LAK on r2SCAN geometries predicts that an O atom (bonded to 4 Zn; 3.50 Å from the defect) at an O vacancy with one H 2.4 Å away (charge -1; as H on metal; the missing O was bonded to 2 In and 2 Zn; the metals nearest to the vacant site are In at 1.8 Å, Zn at 2.2 Å, In at 2.4 Å, Zn at 2.4 Å and Zn at 3.5 Å) in amorphous In-Zn-O with In:Zn = 1:2 (remark: such values missed their lab check; a learned potential made the glass; it may ionize in a larger cell; metals trap two of the electrons, and in HSE06 such forms are almost never as stable as charge +1) has a quadrupole coupling C_Q of ¹⁷O of 3.62 MHz. LAK on r2SCAN geometries gives an O atom (bonded to 3 In; 3.13 Å from the defect) at interstitial H (charge +1; as a hydroxyl; nearest metals Ga at 2.3 Å, Ga at 2.4 Å, Ga at 2.7 Å, Ga at 2.8 Å and In at 2.9 Å) in amorphous In-Ga-O with In:Ga = 1:1 (remark: such values missed their lab check; a learned potential made the glass) a quadrupole coupling C_Q of ¹⁷O of 5.60 MHz. HSE06 on r2SCAN geometries gives an O atom (bonded to 3 Ga at 1.83 to 1.99 Å) in amorphous Ga-Zn-O with Ga:Zn = 5:1 (defect-free, melt-quenched sample 4) (remark: such values missed their lab check; a learned potential made the glass) a quadrupole coupling C_Q of ¹⁷O of 5.74 MHz. r²SCAN predicts that an O atom (bonded to 1 In and 2 Ga at 1.85 to 2.20 Å) in a-InGaZnO (In:Ga:Zn = 3:2:1) (defect-free, melt-quenched sample 6) (remark: such values missed their lab check; a learned potential made the glass) has a quadrupole coupling C_Q of ¹⁷O of 5.50 MHz and a field-gradient asymmetry η of 0.54. LAK on r2SCAN geometries predicts that an O atom (bonded to 2 In, 1 Ga and 1 Zn; 2.46 Å from the defect) at interstitial H (charge +1; as a hydroxyl; nearest metals Zn at 2.4 Å, In at 2.7 Å, In at 2.8 Å, Zn at 2.9 Å and Ga at 3.2 Å) in a-InGaZnO (In:Ga:Zn = 1:4:1) (remark: such values missed their lab check; a learned potential made the glass) has a quadrupole coupling C_Q of ¹⁷O of -2.68 MHz. r²SCAN predicts that an O atom (bonded to 1 Ga and 2 Zn at 1.81 to 1.90 Å) (the lower in coupling of 2 such) in amorphous Ga-Zn-O with Ga:Zn = 1:2 (defect-free, melt-quenched sample 7) (remark: such values missed their lab check; a learned potential made the glass) has a quadrupole coupling C_Q of ¹⁷O of 4.88 MHz and a field-gradient asymmetry η of 0.39. r²SCAN predicts that an O atom (bonded to 2 Ga and 1 Zn at 1.81 to 1.95 Å) in amorphous Ga-Zn-O with Ga:Zn = 2:1 (defect-free, melt-quenched sample 6) (remark: such values missed their lab check; a learned potential made the glass) has a quadrupole coupling C_Q of ¹⁷O of 5.46 MHz and a field-gradient asymmetry η of 0.26. r²SCAN gives an O atom (bonded to 2 Ga and 1 Zn; 3.84 Å from the defect) at an O vacancy holding one H (charge +1; as H on metal; the missing O was bonded to 1 Ga and 3 Zn; nearest metals Zn at 2.0 Å, Zn at 2.0 Å, Ga at 2.1 Å, Zn at 2.1 Å and Ga at 3.2 Å) in amorphous Ga-Zn-O with Ga:Zn = 1:1 (remark: such values missed their lab check; a learned potential made the glass) a quadrupole coupling C_Q of ¹⁷O of 4.79 MHz and a field-gradient asymmetry η of 0.75.